formula & case & method & remark & q(E$_F$ = E$_{VBM}$), 4H-SiC [e] & most stable charge state when E$_F$ lies at the CBM of 4H-SiC [e] \\
\hline
an O vacancy near the interface of SiO2 on the polar faces of 4H-SiC (model 3) & 5.3 Å into the amorphous SiO2 from interface 1, the Si face, (0001), of 4H-SiC against SiO2, at a site bonded to 2 Si & HISS & one site in one model; shallow levels aren't counted & 2 & 0.00 \\